DFT results

## tetragonal AlInAs2(001) [zincblende (100)]/tetragonal BiOF(001) stack
r2SCAN+rVV10 with HSE06 band edges results
valence offset (film less substrate): 3.25 eV

## tetragonal ZnSnAs2(110)/cubic CuBr(110) stack
HSE06 hybrid DFT results
remark: not checked against measurements
valence offset (film less substrate): 0.48 eV
conduction offset (film less substrate): -1.04 eV

## orthorhombic AgCu2PS4(110)/cubic Mg2Ge(111) stack
r2SCAN+rVV10 with HSE06 band edges results
valence offset (film less substrate): -1.66 eV
conduction offset (film less substrate): 0.42 eV

## tetragonal BaCu2O2(100)/α-BiTaO4(010) stack
r2SCAN+rVV10 with HSE06 band edges results
valence offset (film less substrate): 1.49 eV
conduction offset (film less substrate): -0.14 eV

## zinc-blende AlSb(110)/cubic InAs(110) stack
r2SCAN+rVV10 results
valence offset (film less substrate): 0.29 eV
observed: the interface of AlSb with InAs: valence band offset = 0.13 eV (AlSb's edge is the higher, (001) face)

## cubic PbSe(100)/zinc-blende ZnTe(100) stack, lattice match 2
r2SCAN+rVV10 with HSE06 band edges results
remark: this method missed its lab check
valence offset (film less substrate): 0.00 eV
conduction offset (film less substrate): -1.73 eV

## cubic PbTiO3(110)/cubic SiC2N4(110) stack
r2SCAN+rVV10 with HSE06 band edges results
valence offset (film less substrate): 0.32 eV
conduction offset (film less substrate): -2.54 eV

## F-43m CdTe(111)B on C2/c Lu2SiO5(11-1)
r2SCAN+rVV10 with HSE06 band edges results
valence offset (film less substrate): 2.98 eV
conduction offset (film less substrate): -2.25 eV

## zinc-blende AlSb(110)/orthorhombic Sr2SnS4(100) stack
r2SCAN+rVV10 with HSE06 band edges results
valence offset (film less substrate): 2.06 eV
conduction offset (film less substrate): 0.03 eV

## F-43m BN(110) on Fm-3m PbSe(110)
r2SCAN+rVV10 with HSE06 band edges results
valence offset (film less substrate): -2.40 eV

## orthorhombic BaH2(001)/tetragonal Cu2HgSiTe4(001) stack
r2SCAN+rVV10 with HSE06 band edges results
valence offset (film less substrate): -1.17 eV
conduction offset (film less substrate): 2.02 eV

## rock-salt MgO(100)/tetragonal Ba3In2O6(001) stack
r2SCAN+rVV10 with HSE06 band edges results
valence offset (film less substrate): 0.10 eV
conduction offset (film less substrate): 4.68 eV

## half-Heusler LiAlSi(100)/cubic SrO(100) stack
r2SCAN+rVV10 with HSE06 band edges results
valence offset (film less substrate): 3.76 eV
conduction offset (film less substrate): -0.55 eV

## P-43m Cu3VS4(110) on P3221 SiO2(10-10)
r2SCAN+rVV10 with HSE06 band edges results
valence offset (film less substrate): 2.94 eV
conduction offset (film less substrate): -2.93 eV

## tetragonal AgGaS2(101)/rhombohedral GeTe(11-20) stack
r2SCAN+rVV10 with HSE06 band edges results
valence offset (film less substrate): -1.38 eV
conduction offset (film less substrate): 0.19 eV

## cubic PbS(110)/monoclinic ScTaO4(110) stack
r2SCAN+rVV10 with HSE06 band edges results
valence offset (film less substrate): 3.39 eV